Simulation summary

An O interstitial defect in BiSbTe3 (space group R3m) was studied in the study of a defect (r²SCAN+rVV10, against HSE06's band edges), where its defect formation enthalpy at mid-gap EF under the growth conditions most favourable to the defect equals 1.18 eV and its energy to form the interstitial from its elemental reservoir at a mid-gap Fermi level equals -1.02 eV.

Se-site Bi in cadmium zinc selenide (CdZn2Se3) (space group Cc) was studied in the study of a defect (r²SCAN+rVV10, against HSE06's band edges), where its defect formation enthalpy at mid-gap EF under the growth conditions most favourable to the defect equals 1.65 eV.

Si-site Be in silicon triboride (space group Imma) was studied in the study of a defect (r²SCAN, against HSE06's band edges), where its defect formation enthalpy at mid-gap EF under the growth conditions most favourable to the defect equals 2.77 eV.

A Cu interstitial defect in In3AgSb2Te2 (space group P-4m2) was studied in the study of a defect (r²SCAN+rVV10, against HSE06's band edges), where its defect formation enthalpy at mid-gap EF under the growth conditions most favourable to the defect equals 0.78 eV and its energy to form the interstitial from its elemental reservoir at a mid-gap Fermi level equals 0.78 eV.

Within the study of a defect (r²SCAN, against HSE06's band edges), a Mg interstitial defect in CdCu2GeTe2S2 (space group C2) is found to have a defect formation enthalpy at mid-gap EF under the growth conditions most favourable to the defect of 2.74 eV and an energy to form the interstitial from its elemental reservoir at a mid-gap Fermi level of 0.09 eV.

A Ni interstitial defect in In2CuAgTe2Se2 (space group C2) was studied in the study of a defect (r²SCAN+rVV10, against HSE06's band edges), where its defect formation enthalpy at mid-gap EF under the growth conditions most favourable to the defect equals 1.28 eV and its energy to form the interstitial from its elemental reservoir at a mid-gap Fermi level equals 1.26 eV.

Interstitial As in BeCdGe2As4 (space group I-4) was studied in the study of a defect (r²SCAN, against HSE06's band edges), where its defect formation enthalpy at mid-gap EF under the growth conditions most favourable to the defect equals 2.56 eV and its energy to form the interstitial from its elemental reservoir at a mid-gap Fermi level equals 2.54 eV.

Within the study of a defect (r²SCAN, against HSE06's band edges), a F interstitial defect in calcium bismuth oxide (Ca2Bi2O5) (space group P-1) is found to have a defect formation enthalpy at mid-gap EF under the growth conditions most favourable to the defect of 0.58 eV and a F_i formation energy (EF at midgap, elemental F reference) of -3.12 eV.

Within the study of a defect (r²SCAN, against HSE06's band edges), a S interstitial defect in stannite SnHgCu2Te4 is found to have a defect formation enthalpy at mid-gap EF under the growth conditions most favourable to the defect of 1.76 eV and an energy to form the interstitial from its elemental reservoir at a mid-gap Fermi level of 1.17 eV.

Within the study of a defect (r²SCAN, against HSE06's band edges), La on Ti's site in Ruddlesden-Popper Sr2TiO4 (space group I4/mmm) is found to have a defect formation enthalpy at mid-gap EF under the growth conditions most favourable to the defect of 3.86 eV and a defect formation energy at mid-gap on the lowest-energy site under the most favorable growth conditions of 3.86 eV.

Mg on Zr's site in Zr3TiO8 (space group I-42m) was studied in the study of a defect (r²SCAN, against HSE06's band edges, with one trapped carrier's self-interaction removed), where its defect formation enthalpy at mid-gap EF under the growth conditions most favourable to the defect equals 0.46 eV.

A Li interstitial defect in corundum-type Ta2Mg4O9 was studied in the study of a defect (r²SCAN, against HSE06's band edges, with one trapped carrier's self-interaction removed), where its defect formation enthalpy at mid-gap EF under the growth conditions most favourable to the defect equals -0.55 eV and its energy to form the interstitial from its elemental reservoir at a mid-gap Fermi level equals -1.77 eV.

Within the study of a defect (r²SCAN, against HSE06's band edges), a Cl interstitial defect in kesterite SnBeCu2Se4 is found to have a defect formation enthalpy at mid-gap EF under the growth conditions most favourable to the defect of 3.31 eV and an energy to form the interstitial from its elemental reservoir at a mid-gap Fermi level of 1.59 eV.

Within the study of a defect (r²SCAN+rVV10, against HSE06's band edges), S-site N in Ba3SiS5 (space group Pnma) is found to have a defect formation enthalpy at mid-gap EF under the growth conditions most favourable to the defect of 1.83 eV.

Within the study of a defect (r²SCAN, against HSE06's band edges), Rb on Ba's site in Ba3Mo2O9 (space group R-3c) is found to have a defect formation enthalpy at mid-gap EF under the growth conditions most favourable to the defect of 0.85 eV.

A Cl interstitial defect in mercury cadmium sulfide (HgCd3S4) (space group P-43m) was studied in the study of a defect (r²SCAN+rVV10, against HSE06's band edges), where its defect formation enthalpy at mid-gap EF under the growth conditions most favourable to the defect equals 2.16 eV and its energy to form the interstitial from its elemental reservoir at a mid-gap Fermi level equals 0.80 eV.

Pb-site K in lead zirconium titanium oxide (Pb8Zr5Ti3O24) (space group Pm) was studied in the study of a defect (r²SCAN, against HSE06's band edges, with one trapped carrier's self-interaction removed), where its defect formation enthalpy at mid-gap EF under the growth conditions most favourable to the defect equals -0.60 eV.

Within the study of a defect (r²SCAN+rVV10, against HSE06's band edges), a K interstitial defect in wurtzite indium arsenide (space group P6_3mc) is found to have a defect formation enthalpy at mid-gap EF under the growth conditions most favourable to the defect of 0.97 eV and an energy to form the interstitial from its elemental reservoir at a mid-gap Fermi level of -0.03 eV.

A Zn interstitial defect in Cu3Ag3P2S8 (space group P1) was studied in the study of a defect (r²SCAN, against HSE06's band edges), where its defect formation enthalpy at mid-gap EF under the growth conditions most favourable to the defect equals 3.11 eV and its energy to form the interstitial from its elemental reservoir at a mid-gap Fermi level equals 1.64 eV.

Ca-site Na in calcium titanium oxide (CaTi2O5) (space group Pmmn) was studied in the study of a defect (r²SCAN, against HSE06's band edges, with one trapped carrier's self-interaction removed), where its defect formation enthalpy at mid-gap EF under the growth conditions most favourable to the defect equals 0.77 eV and its defect formation energy at mid-gap on the lowest-energy site under the most favorable growth conditions equals 0.77 eV.

Sb-site Ge in indium aluminum antimonide (In7AlSb8) (space group F-43m) was studied in the study of a defect (r²SCAN+rVV10, against HSE06's band edges), where its defect formation enthalpy at mid-gap EF under the growth conditions most favourable to the defect equals 0.31 eV and its defect formation energy at mid-gap on the lowest-energy site under the most favorable growth conditions equals 0.31 eV.

Within the study of a defect (r²SCAN, against HSE06's band edges), a H interstitial defect in lithium barium selenide (Li2BaSe2) (space group P-3m1) is found to have a defect formation enthalpy at mid-gap EF under the growth conditions most favourable to the defect of 1.82 eV.

A P interstitial defect in X2-yttrium orthosilicate was studied in the study of a defect (r²SCAN, against HSE06's band edges), where its defect formation enthalpy at mid-gap EF under the growth conditions most favourable to the defect equals 3.06 eV and its energy to form the interstitial from its elemental reservoir at a mid-gap Fermi level equals 3.06 eV.

Within the study of a defect (r²SCAN, against HSE06's band edges), a Co interstitial defect in zinc-blende indium phosphide (space group F-43m) is found to have a defect formation enthalpy at mid-gap EF under the growth conditions most favourable to the defect of 1.85 eV and an energy to form the interstitial from its elemental reservoir at a mid-gap Fermi level of 1.55 eV.

Within the study of a defect (r²SCAN, against HSE06's band edges), a Be self-interstitial in ZnBeGe2As4 (space group I-42m) is found to have a defect formation enthalpy at mid-gap EF under the growth conditions most favourable to the defect of 1.71 eV and an energy to form the interstitial from its elemental reservoir at a mid-gap Fermi level of 1.56 eV.

Within the study of a defect (r²SCAN, against HSE06's band edges), interstitial Ag in Zn2Ti3O8 (space group P63mc) is found to have a defect formation enthalpy at mid-gap EF under the growth conditions most favourable to the defect of 2.02 eV and an Ag_i formation energy (EF at midgap, elemental Ag reference) of 2.02 eV.

Within the study of a defect (r²SCAN, against HSE06's band edges, with one trapped carrier's self-interaction removed), a H interstitial defect in geikielite (magnesium titanate) (space group R-3) is found to have a defect formation enthalpy at mid-gap EF under the growth conditions most favourable to the defect of 0.49 eV.

Cu-site Au in ZnCu2SiTeSe3 (space group Cm) was studied in the study of a defect (r²SCAN, against HSE06's band edges), where its defect formation enthalpy at mid-gap EF under the growth conditions most favourable to the defect equals 0.88 eV.

Within the study of a defect (r²SCAN, against HSE06's band edges, with one trapped carrier's self-interaction removed), N on O's site in LuCuW2O8 (space group P2/c) is found to have a defect formation enthalpy at mid-gap EF under the growth conditions most favourable to the defect of 2.46 eV.

Mg-site Ru in B3 magnesium selenide was studied in the study of a defect (r²SCAN+rVV10, against HSE06's band edges), where its defect formation enthalpy at mid-gap EF under the growth conditions most favourable to the defect equals 2.74 eV.

Within the study of a defect (r²SCAN, against HSE06's band edges, with one trapped carrier's self-interaction removed), interstitial Li in Lu2TiO5 (space group Cmcm) is found to have a defect formation enthalpy at mid-gap EF under the growth conditions most favourable to the defect of -1.06 eV and an energy to form the interstitial from its elemental reservoir at a mid-gap Fermi level of -2.42 eV.

Rh on W's site in 2H-WS2 (space group P63/mmc) was studied in the study of a defect (r²SCAN+rVV10, against HSE06's band edges), where its defect formation enthalpy at mid-gap EF under the growth conditions most favourable to the defect equals 2.80 eV.